crystal	case	method	remark	result
a free-standing (101) film of 8 cation layers cut from polar orthorhombic (Pca21) ZrO2	polar axis c, with 1 NH3 taken up on each face per 37 Å² cell	r²SCAN+rVV10	not checked against measurements; includes the effect of the field from its faces' net charge; it may have no barrier to the lower form; only metastable	E_rel with respect to the lowest minimum located for this film 50 meV per cation
*NH3 → *NH2 + *H on PF3*-precovered Mo(110), 3.6 PF3* nm⁻²	supercell area of 1.12 nm²	harmonic transition-state theory on RPBE//rev-vdW-DF2	-	log₁₀ of the forward rate constant kf (s⁻¹) at 200 °C 4.3; log₁₀ of the forward rate constant kf (s⁻¹) at 300 °C 5.8; log₁₀ of the forward rate constant kf (s⁻¹) at 400 °C 6.8; 300 °C reverse rate constant per site at unit coverages, log10(k/s⁻¹) -0.8
Al_Zr–V_O complex at the 180° (010) domain wall in orthorhombic Pca2_1 ZrO2	tetragonal distortion in antiphase across a Pbca-like boundary, polar layers not offset, net charge +1, pair at nonpolar parent coordinates (0, 0, 0) and (-0.25, -0.25, -0.25), O site of coordination number 3, 54 Å² of boundary per pair	r²SCAN on r²SCAN+rVV10 geometries	not checked against measurements; the defect partly reverses its neighbours; the defect changes its form as the wall passes; a layer can be half reversed, so the wall's places are only nominal; a lower form, in which an atom hops or much of the host moves, isn't counted; uncorrected for its images' field, which can attract the wall	trapping energy of the defect at the domain wall, positive if attractive -0.084 eV
a-SiO2 (normal density, bond-switching model)	one NO molecule, static structure, most stable location in one simulation box, center-to-nearest-atom distance in undisturbed glass: 3.1 Å, shortest O···O contact: 2.92 Å	r²SCAN+rVV10	the glass is a bond-switching model; the search can miss sites where the gas takes an electron or reacts	maximum guest harmonic frequency in the frozen-host approximation 1980 cm⁻¹; 2nd highest harmonic eigenfrequency of the guest with the glass immobilised 120 cm⁻¹; guest harm. vib. freq. (3rd highest, glass fixed) 110 cm⁻¹; harmonic vibrational frequency of the guest's 4th highest mode with the glass atoms frozen 80 cm⁻¹; harmonic vibrational frequency of the guest's 5th highest mode with the glass atoms frozen 70 cm⁻¹; harmonic vibrational frequency of the guest's 6th highest mode with the glass atoms frozen 60 cm⁻¹